cubic Na3SbTe3 (P213) by r²SCAN+rVV10 => D_calc 4.41 g/cm^3, energy above the convex hull of competing phases 9 meV/atom, E_coh 2.72 eV/atom
monoclinic LiBa2Fe2N3 (C2/c) by DFT (r2SCAN) => D_calc 5.26 g/cm^3, energy above the convex hull of competing phases -58 meV/atom, E_coh 4.32 eV/atom
chalcopyrite CuGaTe2 (I-42d) by r²SCAN+rVV10 => D_calc 6.00 g/cm^3, energy above the convex hull of competing phases -33 meV/atom, E_coh 3.36 eV/atom [experiment: density = 5.99 g/cm³ (chalcopyrite), cohesive energy = 3.239 eV per atom (heat of atomization)]
Ruddlesden-Popper Ba3Zr2S7 (I4/mmm) by r²SCAN+rVV10 => D_calc 4.26 g/cm^3, energy above the convex hull of competing phases 7 meV/atom, E_coh 5.55 eV/atom
tetragonal Cu16Zn7FeSn8S32 (I-4) by DFT (r2SCAN) => D_calc 4.59 g/cm^3, energy above the convex hull of competing phases 5 meV/atom, E_coh 3.65 eV/atom
monoclinic VS4I (C2/c) by DFT (r2SCAN) => D_calc 2.84 g/cm^3, energy above the convex hull of competing phases 22 meV/atom, E_coh 3.49 eV/atom, density of states at the Fermi level 0.29 per eV per atom
Zn5Al7 (P-3m1) by DFT (r2SCAN) => D_calc 4.66 g/cm^3, energy above the convex hull of competing phases 17 meV/atom, E_coh 2.69 eV/atom, density of states at the Fermi level 0.31 per eV per atom
monoclinic Ag16Mg7Ga8SnF56 (C2/m) by DFT (r2SCAN) => D_calc 5.24 g/cm^3, energy above the convex hull of competing phases 33 meV/atom, E_coh 4.01 eV/atom
monoclinic InSbTe3 (P21/m) by r²SCAN+rVV10 => D_calc 6.39 g/cm^3, energy above the convex hull of competing phases 13 meV/atom, E_coh 2.85 eV/atom, density of states at the Fermi level 0.04 per eV per atom
hexagonal Nb2Co3Ge (P63/mmc) by DFT (PBEsol) => D_calc 9.44 g/cm^3, energy above the convex hull of competing phases 18 meV/atom, density of states at the Fermi level 1.11 per eV per atom
rhombohedral Li2Ta4O11 (R-3c) by DFT (r2SCAN) => D_calc 7.43 g/cm^3, energy above the convex hull of competing phases 31 meV/atom, E_coh 6.88 eV/atom
orthorhombic La6Ir3Ga (Amm2) by DFT (r2SCAN) => D_calc 9.22 g/cm^3, energy above the convex hull of competing phases 103 meV/atom, E_coh 5.40 eV/atom, density of states at the Fermi level 0.90 per eV per atom
cubic MnGa4 (Im-3m) by DFT (r2SCAN) => D_calc 6.42 g/cm^3, energy above the convex hull of competing phases -36 meV/atom, E_coh 3.06 eV/atom, density of states at the Fermi level 0.22 per eV per atom
Zr8N5 (R-3m) by DFT (r2SCAN) => D_calc 6.83 g/cm^3, energy above the convex hull of competing phases 31 meV/atom, E_coh 6.86 eV/atom, density of states at the Fermi level 0.53 per eV per atom
orthorhombic Mg2AlO2(BO3) (Pbam), spin-paired calculation by DFT (r2SCAN) => D_calc 3.41 g/cm^3, E_coh 6.04 eV/atom
orthorhombic NbAu3 (Pmmn) by DFT (r2SCAN) => D_calc 16.34 g/cm^3, energy above the convex hull of competing phases 45 meV/atom, E_coh 4.26 eV/atom, density of states at the Fermi level 0.33 per eV per atom
BaSn2S3 (P21/m) by r²SCAN+rVV10 => D_calc 4.84 g/cm^3, energy above the convex hull of competing phases -10 meV/atom, E_coh 4.27 eV/atom [experiment: BaSn2S3 (β, orthorhombic): density = 5.055 g/cm³ (powder, calculated from X-ray cell)]
tetragonal BaPd2Zn2 (I4/mmm) by DFT (r2SCAN) => D_calc 7.54 g/cm^3, energy above the convex hull of competing phases 58 meV/atom, E_coh 3.16 eV/atom, density of states at the Fermi level 0.34 per eV per atom
Ga2Si2O7 (P-1) by DFT (r2SCAN) => D_calc 4.22 g/cm^3, energy above the convex hull of competing phases 32 meV/atom, E_coh 5.70 eV/atom
Rb2MgCl4 (I4/mmm) by DFT (r2SCAN) => D_calc 2.77 g/cm^3, energy above the convex hull of competing phases -5 meV/atom, E_coh 3.45 eV/atom
Ag2CdSiS4 (Pmn21) by r²SCAN+rVV10 => D_calc 4.60 g/cm^3, energy above the convex hull of competing phases -8 meV/atom, E_coh 3.66 eV/atom
rhombohedral W7Mo (R-3m) by DFT (PBEsol) => D_calc 18.34 g/cm^3, energy above the convex hull of competing phases -2 meV/atom, density of states at the Fermi level 0.42 per eV per atom
tetragonal TlThN (P4/nmm) by DFT (r2SCAN) => D_calc 10.52 g/cm^3, energy above the convex hull of competing phases -113 meV/atom, E_coh 5.54 eV/atom, density of states at the Fermi level 0.45 per eV per atom
monoclinic Sr7Ag8Cd(AsO4)8 (Cm) by hybrid DFT (HSE06) => D_calc 5.30 g/cm^3, energy above the convex hull of competing phases 12 meV/atom
monoclinic Rb2TeSe4 (C2/m) by DFT (r2SCAN) => D_calc 4.38 g/cm^3, energy above the convex hull of competing phases -17 meV/atom, E_coh 2.73 eV/atom
tetragonal Er5GeS4 (I4/m) by DFT (r2SCAN) => D_calc 8.16 g/cm^3, energy above the convex hull of competing phases 1 meV/atom, density of states at the Fermi level 0.32 per eV per atom
orthorhombic La9Ni5O19 (Imma) by DFT (r2SCAN) => D_calc 7.06 g/cm^3, energy above the convex hull of competing phases 1 meV/atom, E_coh 6.31 eV/atom, density of states at the Fermi level 0.10 per eV per atom
orthorhombic silicon diarsenide (Pbam) by r²SCAN+D4 => D_calc 4.20 g/cm^3, energy above the convex hull of competing phases -30 meV/atom [experiment: density = 4.3 g/cm³]
tetragonal CaMg12 (I4/mmm) by DFT (r2SCAN) => D_calc 1.74 g/cm^3, energy above the convex hull of competing phases 14 meV/atom, E_coh 1.76 eV/atom, density of states at the Fermi level 0.33 per eV per atom
orthorhombic Mo2RhB2 (Pnnm) by DFT (r2SCAN) => D_calc 9.49 g/cm^3, energy above the convex hull of competing phases 27 meV/atom, E_coh 6.25 eV/atom, density of states at the Fermi level 0.47 per eV per atom
monoclinic SrCaMgTeO6 (Pc) by DFT (r2SCAN) => D_calc 5.15 g/cm^3, energy above the convex hull of competing phases 14 meV/atom, E_coh 5.03 eV/atom
triclinic NiSc24Se24S23 (P1) by DFT (r2SCAN) => D_calc 4.04 g/cm^3, energy above the convex hull of competing phases 119 meV/atom, E_coh 4.85 eV/atom